First-principles data

[r2SCAN meta-GGA] Mg₂Al₂O₅ in P3̄m1: density ρ = 3.32 g/cm³, signed distance to the hull of all other phases (positive above) = 133 meV/atom, energy of cohesion = 5.82 eV/atom
[r2SCAN+U+rVV10] BeMoOF₄ in P4/n: density ρ = 4.11 g/cm³
[r2SCAN meta-GGA] vanadium dioxide fluoride in Pmna: magnetic moment = 0.00 Bohr magnetons per atom
[r2SCAN+rVV10] PbTb₅Te₅(201̄) in C2/m: surface energy per unit area = 0.65 J m⁻²